Calculated properties

At the PBEsol level, ZrMoS5 in I4mm, tetragonal shows a density of 2.381 g/cm³, a mean distance to the nearest neighbour of 2.276 Å, a lattice constant a of 6.429 Å, a lattice constant c of 11.72 Å and a mean distance from the S site to its 2 nearest neighbours of 2.348 Å.
According to r²SCAN, Ca4CCl4 in I4/mmm has a density of 2.650 g/cm³, a mean distance to the nearest neighbour of 2.726 Å, a lattice constant a of 5.269 Å, a lattice constant c of 14.18 Å and a mean distance from the Ca site to its first shell of neighbours of 2.589 Å.
According to PBE, MgS in P63mc, hexagonal has a density of 2.030 g/cm³, a mean distance to the nearest neighbour of 2.463 Å, a lattice constant a of 4.032 Å, a lattice constant c of 19.64 Å and a mean distance from the Mg site to its 4 nearest neighbours of 2.465 Å. Experimentally, MgS (cubic, Fm-3m) has a density of 2.68 g/cm³ (theoretical density).
According to rVV10, WRe3S4Te4 in P3m1, trigonal has a density of 8.725 g/cm³, a mean distance to the nearest neighbour of 2.600 Å, a lattice constant a of 3.362 Å, a lattice constant c of 26.86 Å and a mean distance from the Re site to its 6 nearest neighbours of 2.643 Å.
According to PBE, Ca3VCAs2 in P-6m2, hexagonal has a density of 3.509 g/cm³, a mean distance to the nearest neighbour of 2.594 Å, a lattice constant a of 3.759 Å, a lattice constant c of 12.88 Å and a mean distance from the V site to its 3 nearest neighbours of 2.170 Å.
At the PBE level, ZrV2N3 in I4/mmm, tetragonal shows a density of 6.421 g/cm³, a mean distance to the nearest neighbour of 2.025 Å, a lattice constant a of 3.058 Å, a lattice constant c of 13.01 Å and a mean distance from the V site to its 6 nearest neighbours of 2.160 Å.
According to r²SCAN, ZrSiC2 in P3m1, trigonal has a density of 4.458 g/cm³, a mean distance to the nearest neighbour of 1.991 Å, a lattice constant a of 3.318 Å, a lattice constant c of 11.20 Å and a mean distance from the Zr site to its 4 nearest neighbours of 2.144 Å.
At the PBE level, ZrTi2NbO8 in P-1 shows a density of 4.845 g/cm³, a mean distance to the nearest neighbour of 2.001 Å, a lattice constant a of 4.777 Å, a lattice constant b of 5.661 Å, a lattice constant c of 5.669 Å and a mean distance from the Nb site to its 6 nearest neighbours of 2.016 Å.
According to PBE, ZnCuIn4O8 in F-43m, cubic has a density of 6.462 g/cm³, a mean distance to the nearest neighbour of 2.095 Å, a lattice constant a of 9.029 Å and a mean distance from the Cu site to its 4 nearest neighbours of 2.050 Å.
At the PBE level, W5N6 in P63/mcm, hexagonal shows a density of 14.10 g/cm³, a mean distance to the nearest neighbour of 2.124 Å, a lattice constant a of 4.929 Å, a lattice constant c of 11.23 Å and a mean distance from the W site to its 6 nearest neighbours of 2.147 Å.
At the PBEsol level, NaLuHf2O6 in Pmm2, orthorhombic shows a density of 8.094 g/cm³, a mean distance to the nearest neighbour of 2.068 Å, a lattice constant a of 3.966 Å, a lattice constant b of 8.090 Å, a lattice constant c of 4.162 Å and a mean distance from the Na site to its 20 nearest neighbours of 3.220 Å.
According to PBEsol, Hf3CrN4 in Pm-3m has a density of 12.16 g/cm³, a mean distance to the nearest neighbour of 2.223 Å, a lattice constant a of 4.446 Å and a mean distance from the Cr site to its 6 nearest neighbours of 2.223 Å.
According to PBEsol, MgZn2O3 in Imm2, orthorhombic has a density of 4.744 g/cm³, a mean distance to the nearest neighbour of 1.969 Å, a lattice constant a of 3.239 Å, a lattice constant b of 9.676 Å, a lattice constant c of 4.536 Å and a shortest distance from Zn to another atom of 1.975 Å.
According to PBEsol, HgBa2MnO4 in P4/mmm has a density of 6.843 g/cm³, a mean distance to the nearest neighbour of 2.244 Å, a lattice constant a of 3.869 Å and a mean distance from the Mn site to its 4 nearest neighbours of 1.920 Å.
According to PBE+D3(BJ), NbCl5 in P21/c, monoclinic has a density of 2.525 g/cm³, a mean distance to the nearest neighbour of 2.293 Å, a lattice constant a of 6.666 Å, a lattice constant b of 12.01 Å, a lattice constant c of 10.06 Å and a β of the conventional cell of 118.0 °. When NbCl5 (monoclinic, C2/m) is measured, the density is 2.75 g/cm³.
At the r²SCAN level, CSi2 in Imm2, orthorhombic shows a density of 2.926 g/cm³, a mean distance to the nearest neighbour of 1.978 Å, a lattice constant a of 3.209 Å, a lattice constant b of 10.08 Å, a lattice constant c of 4.783 Å and a mean distance from the C site to its 4 nearest neighbours of 1.929 Å.
At the PBEsol level, LiAg3Al4O8 in C2 shows a density of 4.747 g/cm³, a mean distance to the nearest neighbour of 1.866 Å, a lattice constant a of 7.823 Å, a lattice constant b of 7.459 Å, a lattice constant c of 6.792 Å and a β of the conventional cell of 91.01 °.
At the rVV10 level, PbSnCTe in R3m, rhombohedral shows a density of 6.284 g/cm³, a mean distance to the nearest neighbour of 2.419 Å, a lattice constant a of 4.089 Å and a mean distance from the Sn site to its first shell of neighbours of 2.112 Å.
According to PBEsol, Ag6NBr3 in Fm-3m has a density of 7.018 g/cm³, a mean distance to the nearest neighbour of 2.432 Å, a lattice constant a of 9.483 Å and a mean distance from the Ag site to its first shell of neighbours of 2.143 Å.
At the r²SCAN level, GeTaCSn in Pmm2 shows a density of 8.163 g/cm³, a mean distance to the nearest neighbour of 2.249 Å, a lattice constant a of 3.283 Å, a lattice constant b of 3.776 Å, a lattice constant c of 6.306 Å and a mean distance from the Ta site to its 2 nearest neighbours of 2.080 Å.
At the LDA level, VN in Fm-3m shows a density of 6.524 g/cm³, a mean distance to the nearest neighbour of 2.022 Å, a lattice constant a of 4.044 Å and a mean distance from the V site to its 6 nearest neighbours of 2.022 Å. When VN (Fm-3m) is measured, the density is 6.04 g/cm³ (cubic) and a = 4.136 Å (NaCl type).
According to PBEsol, AuCo4In3 in P-6m2, hexagonal has a density of 9.914 g/cm³, a mean distance to the nearest neighbour of 2.563 Å, a lattice constant a of 2.889 Å, a lattice constant c of 18.01 Å and a mean distance from the Co site to its 12 nearest neighbours of 2.714 Å.
At the rev-vdW-DF2 level, SnMoSe4 in P-6m2, hexagonal shows a density of 6.392 g/cm³, a mean distance to the nearest neighbour of 2.659 Å, a lattice constant a of 3.521 Å, a lattice constant c of 12.84 Å and a mean distance from the Se site to its 3 nearest neighbours of 2.659 Å.
At the PBE+D3(BJ) level, CuSn2ZnO4 in I4mm shows a density of 5.529 g/cm³, a mean distance to the nearest neighbour of 2.034 Å, a lattice constant a of 5.458 Å, a lattice constant c of 8.679 Å and a mean distance from the Cu site to its 4 nearest neighbours of 1.950 Å.
At the PBEsol level, L12 Pt3Sn in Pm-3m, cubic ((110) biaxial strain, ε = -2.25%) shows a density of 18.46 g/cm³, a mean distance to the nearest neighbour of 2.769 Å, a shortest distance from Sn to its first shell of neighbours of 2.769 Å, a longest distance from Sn to its first shell of neighbours of 2.920 Å and a strain normal to the (110) plane of 3.075 %.
At the PBE level, ScAlSi2O7 in C2, monoclinic shows a density of 3.377 g/cm³, a mean distance to the nearest neighbour of 1.705 Å, a lattice constant a of 6.342 Å, a lattice constant b of 8.223 Å, a lattice constant c of 4.633 Å and a β of the conventional cell of 102.3 °.
At the r²SCAN level, BaAlSi in P-6m2, hexagonal shows a density of 3.825 g/cm³, a mean distance to the nearest neighbour of 2.856 Å, a lattice constant a of 4.302 Å, a lattice constant c of 5.211 Å and a mean distance from the Si site to its 3 nearest neighbours of 2.484 Å.
According to PBE, TiFe3O6 in R3, rhombohedral has a density of 4.975 g/cm³, a mean distance to the nearest neighbour of 1.919 Å, a lattice constant a of 5.078 Å, a lattice constant c of 13.96 Å and a mean distance from the Fe site to its 6 nearest neighbours of 2.069 Å.
At the PBEsol level, GaMgInO4 in R3m, rhombohedral shows a density of 5.548 g/cm³, a mean distance to the nearest neighbour of 1.987 Å, a lattice constant a of 3.344 Å, a lattice constant c of 25.30 Å and a mean distance from the Mg site to its 4 nearest neighbours of 1.984 Å.
At the PBEsol level, MgIn2Si2 in P4mm, tetragonal shows a density of 4.142 g/cm³, a mean distance to the nearest neighbour of 2.698 Å, a lattice constant a of 4.302 Å, a lattice constant c of 6.718 Å and a mean distance from the Mg site to its 9 nearest neighbours of 3.127 Å.
According to rev-vdW-DF2, W2V2Se3Te5 in P3m1, trigonal (↑↓↑↓ spin stacking of (0001) planes) has a density of 7.973 g/cm³ and a mean distance to the nearest neighbour of 2.620 Å.
According to PBEsol, SnGeSb2Te5 in P1, triclinic (ordered, space group P1, 44% unlike pairs) has a density of 6.402 g/cm³, a mean distance to the nearest neighbour of 2.918 Å, a lattice constant a of 7.407 Å, a lattice constant b of 7.408 Å and a lattice constant c of 11.32 Å. As measured, SnGeSb2Te5 (trigonal, P-3m1) has a density of 6.46 g/cm³ (X-ray density).